Simulation summary

crystal & symmetry & case & theory & minimum optical phonon frequency ω_min at the Γ point (imaginary modes negative) [cm⁻¹] \\
\hline
trigonal InGaSe₂ & P3m1 & under 1.5 GPa pressure & HSE06+D3 & 20.71 \\
rhombohedral In₅NP₂As₂ & R3m & under 1 GPa pressure & PET-MAD-S 1.6+D3(BJ) (machine-learned potential) & 32.01 \\